Computed values

At the r2SCAN+rVV10 level, wurtzite-structure Zn0.67Mg0.33O with 12.5% cation-site occupancy by gallium and 6.25% charge-compensating metal-site vacancies (relaxed lattice parameters and positions (zero stress), one Zn23Mg16Ga6O48 SQS, no configurational averaging) shows a mean in-plane Born effective charge of O (plane normal to c) of -1.93 e and a mean Z*_33 of O (3 ∥ c) of -1.99 e.
According to r2SCAN+rVV10, wurtzite ZnO with Li on 8.33% of the cation sites and Ga on 8.33% of the cation sites (stress-free, one quasi-random Zn40Li4Ga4O48 cell) has a mean in-plane Born effective charge of O (plane normal to c) of -2.04 e and a mean Z*_33 of O (3 ∥ c) of -2.07 e.
At the r2SCAN+rVV10 level, wurtzite-structure Zn0.67Mg0.33O with 4.17% cation-site occupancy by aluminum and 2.08% charge-compensating metal-site vacancies (relaxed lattice parameters and positions (zero stress), one Zn29Mg16Al2O48 SQS, no configurational averaging) shows a mean in-plane Born effective charge of O (plane normal to c) of -1.95 e and a mean Z*_33 of O (3 ∥ c) of -2.00 e.
According to r2SCAN+rVV10, wurtzite ZnO with 4.17% Na and 4.17% Al on the cation sublattice (relaxed lattice parameters and positions (zero stress), one Zn44Na2Al2O48 SQS, no configurational averaging) has a mean in-plane Born effective charge of O (plane normal to c) of -2.05 e and a mean Z*_33 of O (3 ∥ c) of -2.10 e.
According to r2SCAN+rVV10, wurtzite Zn0.67Mg0.33O with Ca on 4.17% of the cation sites (stress-free, one quasi-random Zn30Mg16Ca2O48 cell) has a mean in-plane Born effective charge of O (plane normal to c) of -1.98 e and a mean Z*_33 of O (3 ∥ c) of -2.03 e.
According to r2SCAN+rVV10, wurtzite AlN with 4.17% Ca on the cation sublattice and 4.17% O on the anion sublattice (relaxed lattice parameters and positions (zero stress), one Al46Ca2N46O2 SQS, no configurational averaging) has a mean in-plane Born effective charge of O (plane normal to c) of -2.18 e and a mean Z*_33 of O (3 ∥ c) of -2.46 e.
According to r2SCAN+rVV10, wurtzite ZnO with 4.17% Li and 4.17% Ga on the cation sublattice (relaxed lattice parameters and positions (zero stress), one Zn44Li2Ga2O48 SQS, no configurational averaging) has a mean in-plane Born effective charge of O (plane normal to c) of -2.06 e and a mean Z*_33 of O (3 ∥ c) of -2.11 e.
At the r2SCAN+rVV10 level, wurtzite ZnO with Na on 8.33% of the cation sites and Y on 8.33% of the cation sites (stress-free, one quasi-random Zn40Na4Y4O48 cell) shows a mean in-plane Born effective charge of O (plane normal to c) of -2.09 e and a mean Z*_33 of O (3 ∥ c) of -2.13 e.
At the r2SCAN+rVV10 level, Sr-doped wurtzite Zn0.67Mg0.33O with Sr on 8.33% of cation sites (relaxed lattice parameters and positions (zero stress), one Zn28Mg16Sr4O48 SQS, no configurational averaging) shows a mean in-plane Born effective charge of O (plane normal to c) of -2.00 e and a mean Z*_33 of O (3 ∥ c) of -2.05 e.
At the r2SCAN+rVV10 level, wurtzite ZnO with 25% Na and 25% Ga on the cation sublattice (relaxed lattice parameters and positions (zero stress), one Zn24Na12Ga12O48 SQS, no configurational averaging) (remark: the gap is narrow, which makes responses unsure) shows a mean in-plane Born effective charge of O (plane normal to c) of -1.94 e and a mean Z*_33 of O (3 ∥ c) of -1.99 e.
At the r2SCAN+rVV10 level, wurtzite-structure Zn0.67Mg0.33O with 4.17% cation-site occupancy by yttrium and 2.08% charge-compensating metal-site vacancies (relaxed lattice parameters and positions (zero stress), one Zn29Mg16Y2O48 SQS, no configurational averaging) shows a mean in-plane Born effective charge of O (plane normal to c) of -1.98 e and a mean Z*_33 of O (3 ∥ c) of -2.05 e.